Simulation summary

compound & system & method & remark & result \\
\hline
an extra Ga atom in amorphous Y2O3 & charge 0, mean over cells' lowest sites & r²SCAN & not checked against measurements; a learned potential made the glass; the glass settled further in some cells & dissolution energy relative to bulk Ga 1.57 eV; E_sol (ref. free Ga atom) -1.27 eV \\
3C-SiC:In (F-43m, [In] = 1.8×10²¹ cm⁻³, 3.7% of C sites) & neutral dopants in a periodic supercell, undoped r2SCAN lattice parameters, without SOC & r²SCAN & not checked against measurements & total spin moment per impurity 0.62 μB; magnetisation projected onto the In atom 0.13 μB; contribution of In's neighbours to the magnetic moment 0.12 μB \\